| crystal | symmetry | case | method | result |
|---|---|---|---|---|
| Bi3SbS3Te3 | Cm, #8 | neutral tellurium antisite on the sulfur site (next to 3 Bi and 3 Sb), 30-atom cell, from the pure elements | SevenNet-l3i5+D3(BJ) (machine-learned potential) | formation energy 0.8 eV |
| stannite-type Cu2HgGeTe4 | - | (100)-oriented surface, 9.2 Å film | hybrid DFT (HSE06) | electron affinity 4.7 eV |